First-principles data

Within r²SCAN, an O atom (bonded to 1 In and 2 Zn; to 1 In, 1 Ga and 2 Zn without the defect; 3.46 Å from the defect) at an O vacancy holding one H (charge -1; as H on metal; the missing O was bonded to 1 In, 2 Ga and 1 Zn; nearest metals Zn at 1.6 Å, In at 2.0 Å, Ga at 2.3 Å, In at 3.2 Å and Ga at 3.4 Å) in low-density a-InGaZnO<sub>4</sub> (ρ = 5.24 g/cm³) (remark: not checked against measurements; a learned potential made the glass; it may ionize in a larger cell; metals trap two of the electrons, and in HSE06 such forms are almost never as stable as charge +1; without the cell's charged background, about 0.2 eV higher per unit of positive charge; with the core hole its sign may differ) is found to have an O 1s XPS binding energy shift (initial-state approximation) referenced to the mean of all O sites in the defect-free film of -1.03 eV and an initial-state contribution to the O 1s binding energy shift, referenced to the same atom with no defect present of -0.77 eV.